At the r²SCAN+rVV10 level, amorphous Si47H36N17 at 2.160 g/cm³ (remark: a learned potential made the glass) shows an elastic modulus of 88.0 GPa, an average CN of 3.73, a mean bond length ⟨d⟩ of 2.057 Å, a ΔE$_{f}$ of -0.189 eV atom⁻¹ and a pressure P of 2.8 GPa.
At the r²SCAN+rVV10 level, amorphous germanium-arsenic-selenium (31 at.% Ge, 35 at.% As and 34 at.% Se) (remark: a learned potential made the glass) shows a density of 4.719 g/cc, an elastic modulus of 29.7 GPa, an average CN of 2.98, a mean bond length ⟨d⟩ of 2.456 Å and a ΔE$_{f}$ of -0.0338 eV atom⁻¹.
At the DFT-r2SCAN level, amorphous Co41B24Ta20Fe15 (remark: a learned potential made the glass) shows a density of 10.79 g/cc, an average CN of 12.0, a mean bond length ⟨d⟩ of 2.486 Å and a ΔE$_{f}$ of -0.0759 eV atom⁻¹.
At the r²SCAN+rVV10 level, amorphous As6Ge5Se79Te10 (remark: a learned potential made the glass) shows a density of 4.419 g/cc, an elastic modulus of 12.5 GPa, an average CN of 2.18, a mean bond length ⟨d⟩ of 2.420 Å and a ΔE$_{f}$ of 0.0315 eV atom⁻¹.
According to DFT-r2SCAN, amorphous In15Ge13Te72 (remark: a learned potential made the glass) has a total dielectric constant (electronic + ionic) of 29.7.
According to r²SCAN with HSE06's shift, amorphous As43Ag5Se52 (remark: a learned potential made the glass; this method failed a lab check: Tauc gap, between like materials) has a calculated E$_{Tauc}$ of 1.31 eV.
At the DFT-r2SCAN level, a-Si$_{13.4}$Al$_{13.1}$Y$_{10.8}$O$_{62.7}$ (remark: a learned potential made the glass) shows a total dielectric constant (electronic + ionic) of 9.30.
At the DFT-r2SCAN level, a-La₀.₅₅Hf₀.₂₈Ti₀.₁₇O₁.₇₂₅ (remark: a learned potential made the glass) shows a total dielectric constant (electronic + ionic) of 23.9.
According to r²SCAN+rVV10, amorphous Hf44Sc44Y12 oxide (remark: a learned potential made the glass) has a density of 6.686 g/cc, an elastic modulus of 136 GPa, an average number of nearest neighbors per cation of 6.15, a mean bond length ⟨d⟩ of 2.133 Å and a ΔE$_{f}$ of -3.77 eV atom⁻¹.
According to r²SCAN with HSE06's shift, a-Sn$_{19.8}$Mg$_{9.2}$Hf$_{5.9}$In$_{1.8}$O$_{63.3}$ (remark: a learned potential made the glass) has a n(633 nm) of 1.991.
According to r²SCAN with HSE06's shift, amorphous Sb40S47Se13 (remark: a learned potential made the glass; this method failed a lab check: Tauc gap, between like materials) has a calculated E$_{Tauc}$ of 1.77 eV.
At the DFT-r2SCAN level, a-La$_{20.3}$Hf$_{10.8}$Ba$_{10.4}$O$_{50.9}$N$_{7.6}$ (remark: a learned potential made the glass) shows a total dielectric constant (electronic + ionic) of 20.3.
According to DFT-r2SCAN, cobalt-tungsten-boron metallic glass (75 at.% Co, 5 at.% W and 20 at.% B) (remark: a learned potential made the glass) has a density of 9.225 g/cc, an average CN of 12.2, a mean bond length ⟨d⟩ of 2.421 Å and a ΔE$_{f}$ of 0.0599 eV atom⁻¹.
At the r²SCAN+rVV10 level, amorphous Al84Zr16 oxide (remark: a learned potential made the glass) shows a density of 3.666 g/cc, an elastic modulus of 161 GPa, an average number of nearest neighbors per cation of 4.93, a mean bond length ⟨d⟩ of 1.876 Å and a ΔE$_{f}$ of -3.30 eV atom⁻¹.
According to r²SCAN with HSE06's shift, amorphous Ge24In19Te51S6 (remark: a learned potential made the glass) has a n(1550 nm) of 4.142.
At the r²SCAN with HSE06's shift level, a-Si$_{28.5}$Ba$_{13.2}$B$_{2.2}$O$_{21.3}$N$_{34.8}$ (remark: a learned potential made the glass) shows a calculated E$_{Tauc}$ of 4.11 eV and a n(633 nm) of 1.899.
At the DFT-r2SCAN level, a-Ge$_{18}$Ti$_{15.3}$O$_{66.7}$ (remark: a learned potential made the glass) shows a total dielectric constant (electronic + ionic) of 11.8.
At the r²SCAN with HSE06's shift level, a-Zn$_{21.4}$Ga$_{13.7}$Sn$_{7.7}$O$_{57.3}$ (remark: a learned potential made the glass) shows a n(633 nm) of 2.009.
At the r²SCAN+rVV10 level, amorphous Sn49Zn37W14 oxide (remark: a learned potential made the glass) shows a density of 6.422 g/cc, an elastic modulus of 94.7 GPa, an average number of nearest neighbors per cation of 5.21, a mean bond length ⟨d⟩ of 2.013 Å and a ΔE$_{f}$ of -1.80 eV atom⁻¹.
At the r²SCAN with HSE06's shift level, a-AsSe$_{4}$ (remark: a learned potential made the glass; this method failed a lab check: Tauc gap, between like materials) shows a calculated E$_{Tauc}$ of 1.52 eV.
According to DFT-r2SCAN, a-Si$_{20.1}$La$_{11.5}$B$_{4.3}$O$_{64}$ (remark: a learned potential made the glass) has a total dielectric constant (electronic + ionic) of 10.6.
At the DFT-r2SCAN level, amorphous La40Si34Hf26 oxide (remark: a learned potential made the glass) shows a total dielectric constant (electronic + ionic) of 15.0.
At the r²SCAN with HSE06's shift level, a-Ge$_{2}$As$_{5}$Se$_{3}$ (remark: a learned potential made the glass) shows a n(1550 nm) of 3.425.
At the r²SCAN+rVV10 level, a-In$_{24.2}$Zn$_{19.8}$O$_{56}$ (remark: a learned potential made the glass) shows a density of 6.389 g/cc, an elastic modulus of 98.1 GPa, an average number of nearest neighbors per cation of 4.96, a mean bond length ⟨d⟩ of 2.095 Å and a ΔE$_{f}$ of -1.67 eV atom⁻¹.
At the r²SCAN with HSE06's shift level, a-Ti₀.₆₃Si₀.₂₄La₀.₁₃O₁.₉₃₅ (remark: a learned potential made the glass) shows a calculated E$_{Tauc}$ of 4.25 eV and a n(633 nm) of 2.110.
According to DFT-r2SCAN, amorphous In70Si30 oxide (remark: a learned potential made the glass) has a total dielectric constant (electronic + ionic) of 11.6.
At the r²SCAN+rVV10 level, a-Si₀.₇₅Ge₀.₂La₀.₀₅O₁.₉₇₅ (remark: a learned potential made the glass) shows a density of 2.728 g/cc, an elastic modulus of 62.9 GPa, an average number of nearest neighbors per cation of 4.06, a mean bond length ⟨d⟩ of 1.692 Å and a ΔE$_{f}$ of -2.74 eV atom⁻¹.
According to r²SCAN+rVV10, a-Si$_{23.9}$B$_{11.3}$O$_{64.8}$ (remark: a learned potential made the glass) has a density of 2.133 g/cc, an elastic modulus of 51.3 GPa, an average number of nearest neighbors per cation of 3.67, a mean bond length ⟨d⟩ of 1.554 Å and a ΔE$_{f}$ of -2.84 eV atom⁻¹.
According to r²SCAN+rVV10, a-Si$_{29.5}$Al$_{9.7}$Ba$_{3}$O$_{20.2}$N$_{37.6}$ (remark: a learned potential made the glass) has a density of 3.193 g/cc, an elastic modulus of 162 GPa, an average number of nearest neighbors per cation of 4.32, a mean bond length ⟨d⟩ of 1.910 Å and a ΔE$_{f}$ of -1.77 eV atom⁻¹.
At the r²SCAN with HSE06's shift level, amorphous arsenic-antimony-selenium (20 at.% As, 35 at.% Sb and 45 at.% Se) (remark: a learned potential made the glass) shows a n(1550 nm) of 3.496.
According to DFT-r2SCAN, a-Hf$_{27.6}$Al$_{6.9}$O$_{65.5}$ (remark: a learned potential made the glass) has a total dielectric constant (electronic + ionic) of 17.4.
According to DFT-r2SCAN, a-In$_{17.5}$Ge$_{7.4}$Sn$_{6.3}$Al$_{6}$O$_{62.8}$ (remark: a learned potential made the glass) has a total dielectric constant (electronic + ionic) of 13.6.